Compound & System & Theory & Remark & Initial-state part of the Mo 3d shift (relative to the mean line inside the monolayer MoS2 without the defect) [eV] & Final-state (screening) part of the Mo 3d shift (relative to the mean line inside the monolayer MoS2 without the defect) [eV] \\
\hline
amorphous HfO$_2$ on single-layer MoS$_2$ & Mo atom (bonded to 5 S at 2.36 to 2.40 Å and 1 Cl at 2.81 Å; bonded to the added Cl; 3.0 Å into the monolayer MoS2 from the other interface) at Cl on S's site with added H (charge 0; spin moment 2 μB; 0.5 Å into the monolayer MoS2 from the interface) in a stack & PBEsol ΔSCF on HSE06+D3(BJ) geometries & atoms' shifts narrowly missed their lab check; one small model of the interface & -0.62 & -0.09 \\